{"formula": "beta-HfMo2O8", "xc": "a search for surface states (r²SCAN)", "remark": "may differ on a face or cut of like energy", "computed energy depth to which empty surface states extend into the bandgap [eV]": 0.00, "computed energy by which filled surface states extend into the bandgap [eV]": 0.75, "computed total extent of surface states into the band gap [eV]": 0.75}
{"formula": "Cu2HgSiS4", "sg": "Pmn21", "xc": "a search for surface states (r²SCAN)", "remark": "may differ on a face or cut of like energy", "computed energy depth to which empty surface states extend into the bandgap [eV]": 0.01, "computed energy by which filled surface states extend into the bandgap [eV]": 0.00, "computed total extent of surface states into the band gap [eV]": 0.01}
{"formula": "Ag2HgSiTe3Se", "sg": "Cm", "xc": "a search for surface states (r²SCAN+rVV10)", "remark": "may differ on a face or cut of like energy; a learned potential puts a cut that couldn't be used 0.05 J/m² lower; a narrow gap among heavy atoms, without spin-orbit coupling", "computed energy depth to which empty surface states extend into the bandgap [eV]": 0.00, "computed energy by which filled surface states extend into the bandgap [eV]": 0.00, "computed total extent of surface states into the band gap [eV]": 0.00}
{"formula": "Li4Sr3Ge2N6", "sg": "C2/m", "xc": "a search for surface states (r²SCAN)", "computed energy depth to which empty surface states extend into the bandgap [eV]": 0.88, "computed energy by which filled surface states extend into the bandgap [eV]": 0.01, "computed total extent of surface states into the band gap [eV]": 0.89}
{"formula": "CdSiP2", "sg": "I-42d", "xc": "a search for surface states (r²SCAN)", "remark": "may differ on a face or cut of like energy", "computed energy depth to which empty surface states extend into the bandgap [eV]": 0.35, "computed energy by which filled surface states extend into the bandgap [eV]": 0.00, "computed total extent of surface states into the band gap [eV]": 0.35}
{"formula": "Zn2GeO4", "sg": "Pnma", "xc": "a search for surface states (r²SCAN)", "computed energy depth to which empty surface states extend into the bandgap [eV]": 0.00, "computed energy by which filled surface states extend into the bandgap [eV]": 0.46, "computed total extent of surface states into the band gap [eV]": 0.46}
{"formula": "cation-ordered orthorhombic ZnTiN2", "xc": "a search for surface states (r²SCAN+rVV10)", "remark": "may differ on a face or cut of like energy", "computed energy depth to which empty surface states extend into the bandgap [eV]": 0.68, "computed energy by which filled surface states extend into the bandgap [eV]": 0.31, "computed total extent of surface states into the band gap [eV]": 0.99}
{"formula": "α-Bi2Ti4O11", "xc": "a search for surface states (r²SCAN)", "computed energy depth to which empty surface states extend into the bandgap [eV]": 0.00, "computed energy by which filled surface states extend into the bandgap [eV]": 0.10, "computed total extent of surface states into the band gap [eV]": 0.10}